Calculated properties

When rhombohedral CoNi2CuAl4 [No. 166] is calculated with r2SCAN meta-GGA, the volume per atom is 12.0 Å3/atom.
We ran r2SCAN meta-GGA on monoclinic Ag2Au8Zn [No. 12] and found that its volume per atom is 17.2 Å3/atom.
When NaUCl5 [C2/c] is calculated with r²SCAN+U, the volume per atom is 31.7 Å3/atom.
We ran r2SCAN meta-GGA on trigonal Ba6RuAg [No. 163] and found that its volume per atom is 50.6 Å3/atom.